Calculated properties

compound  case  functional  result
second intermediate in the aqueous cleavage of the Zr-O bond of Zr(OSiH3)2(OH)-OSiH3 (a cluster model of a silicate of Zr) by H2O2 (keeping its O-O bond)  3 further explicit waters, etchant at 1 mol/L, a path on which the metal first binds the new group; at this point: with the bond whole and a new group other than water on the metal  ωB97M-V/SMD//B3LYP-D4  bond order (Wiberg) of the Zr–O linkage to the departing fragment 0.72; IAO charge on the central Zr atom 1.72 e; IAO-derived partial atomic charge on the O being displaced -0.94 e
second transition state (TS2) in the mechanism by which H3PO4 cleaves the Zr–O bond of Zr(OH)2F-OZr(OH)3 (a cluster representing ZrO2) in water  3 further explicit waters, etchant at 1 mol/L, a path on which the metal first binds the new group; at this point: H transfer  ωB97M-V/SMD//B3LYP-D4  bond order (Wiberg) of the Zr–O linkage to the departing fragment 0.59; IAO charge on the central Zr atom 1.78 e; IAO-derived partial atomic charge on the O being displaced -0.84 e
third intermediate in the aqueous cleavage of the Zr-O bond of Zr(OSiH3)2(OH)-OSiH3 (a cluster model of a silicate of Zr) by HF with H3O⁺  3 further explicit waters, etchant at 1 mol/L, its parts already together, a path on which the metal first binds the new group; at this point: with the bond whole and a new group other than water on the metal  ωB97M-V/SMD//B3LYP-D4  bond order (Wiberg) of the Zr–O linkage to the departing fragment 0.34; IAO charge on the central Zr atom 1.80 e; IAO-derived partial atomic charge on the O being displaced -0.85 e; Wiberg bond index (WBI) for the new Zr-F bond 0.72